Crystal; Symmetry; Functional; Remark; Result; experiment
BaMn2SbAs; I4mm, No. 107; PBEsol; not the ground state; "density ρ 6.902 g/cm^3; mean NN distance 2.607 Å; unit cell dimension a 3.912 Å; c 13.96 Å; ⟨d_NN⟩ (Sb site, 4-fold coordination) 2.569 Å"; -
RhZnSn; F-43m, No. 216; r2SCAN; -; "density ρ 8.496 g/cm^3; mean NN distance 2.631 Å; unit cell dimension a 6.077 Å; ⟨d_NN⟩ (Rh site, 8-fold coordination) 2.631 Å"; -
Sc2GeS4; R-3m, No. 166; r2SCAN+D3(BJ); -; "density ρ 3.047 g/cm^3; mean NN distance 2.432 Å; unit cell dimension a 3.558 Å; c 43.36 Å; ⟨d_NN⟩ (S site, 3-fold coordination) 2.435 Å"; -
Al3P2As; C2/m; PBEsol; -; "density ρ 2.757 g/cm^3; mean NN distance 2.346 Å; unit cell dimension a 13.44 Å; length of lattice vector b 3.905 Å; c 11.19 Å; cell angle beta (conventional cell) 116.6 degrees"; -
Li2CaO2; P-3m1; r2SCAN; -; "density ρ 2.731 g/cm^3; mean NN distance 2.031 Å; unit cell dimension a 3.331 Å; c 5.438 Å; ⟨d_NN⟩ (Li site, 3-fold coordination) 2.010 Å"; -
Na2PbGeTe2Se2; Fmm2, No. 42; r2SCAN; -; "density ρ 5.378 g/cm^3; mean NN distance 2.663 Å; unit cell dimension a 10.41 Å; length of lattice vector b 11.23 Å; c 7.813 Å; mean nearest-neighbour distance of Se 2.372 Å"; -
Be2AsP7; P1, No. 1; PBEsol; -; "density ρ 3.014 g/cm^3; mean NN distance 2.190 Å; unit cell dimension a 4.659 Å; length of lattice vector b 5.184 Å; c 7.506 Å; ⟨d_NN⟩ (Be site, 6-fold coordination) 2.547 Å"; -
Sn3C2Si3; P3m1, No. 156; r2SCAN; -; "density ρ 5.218 g/cm^3; mean NN distance 2.147 Å; unit cell dimension a 3.115 Å; c 17.59 Å; ⟨d_NN⟩ (C site, 4-fold coordination) 1.939 Å"; -
In2BN2P; Imm2, No. 44; r2SCAN; -; "density ρ 5.812 g/cm^3; mean NN distance 1.853 Å; unit cell dimension a 3.430 Å; length of lattice vector b 9.707 Å; c 5.139 Å; ⟨d_NN⟩ (In site, 3-fold coordination) 2.192 Å"; -
Ti2NbV2Fe; C2/m, No. 12; r2SCAN; -; "density ρ 6.392 g/cm^3; mean NN distance 2.580 Å; unit cell dimension a 8.331 Å; length of lattice vector b 5.125 Å; c 4.917 Å; cell angle beta (conventional cell) 121.0 degrees"; -
TaNi2Cu; Pmmm; r2SCAN; -; "density ρ 12.03 g/cm^3; mean NN distance 2.528 Å; unit cell dimension a 2.712 Å; length of lattice vector b 3.365 Å; c 5.476 Å; ⟨d_NN⟩ (Ni site, 12-fold coordination) 2.615 Å"; -
Sc2ZrAgCu2Al3; Amm2; r2SCAN; -; "density ρ 5.293 g/cm^3; mean NN distance 2.625 Å; unit cell dimension a 4.102 Å; length of lattice vector b 11.52 Å; c 6.600 Å; ⟨d_NN⟩ (Ag site, 9-fold coordination) 2.712 Å"; -
Sr2Al2Si2P5N; P1, No. 1; r2SCAN; -; "density ρ 3.023 g/cm^3; mean NN distance 2.213 Å; unit cell dimension a 6.074 Å; length of lattice vector b 6.625 Å; c 6.884 Å; mean interatomic distance between nitrogen and its 2 nearest neighbouring atoms 1.785 Å"; -
LiBeP; P-6m2, No. 187; r2SCAN; -; "density ρ 1.754 g/cm^3; mean NN distance 2.341 Å; unit cell dimension a 3.595 Å; c 3.970 Å; ⟨d_NN⟩ (Li site, 12-fold coordination) 2.872 Å"; LiBeP (anti-PbFCl type, P4/nmm): density 1.98 g/cm³
Ta2AgPdAl2; C2/m, No. 12; r2SCAN; -; "density ρ 11.00 g/cm^3; mean NN distance 2.673 Å; unit cell dimension a 8.724 Å; length of lattice vector b 5.182 Å; c 5.155 Å; cell angle beta (conventional cell) 125.3 degrees"; -
MgPb3SnTe5; R3m, No. 160; r2SCAN; -; "density ρ 7.129 g/cm^3; mean NN distance 3.165 Å; unit cell dimension a 4.511 Å; c 55.61 Å; ⟨d_NN⟩ (Te site, 6-fold coordination) 3.199 Å"; -